Task: estimate the r2SCAN, with independent particles result for ReNi7 (Fm-3m).
Answer: thin-film extinction coefficient (k) at λ = 193 nm 1.91 and refractive index n of the film at 193 nm 1.51

Task: estimate the r2SCAN+rVV10 result for Y7Hg2Te2 (Imm2).
Answer: calculated band gap E_g 0.00 eV

Q: What does HSEsol give for Ge5Te6 (R-3m)?
A: The magnetic moment per atom is 0.00 μB/atom.

Task: estimate the r2SCAN meta-GGA result for the (112) face of Mn2Pd5Cu (I4/mmm).
Answer: surface formation energy 1.74 J/m²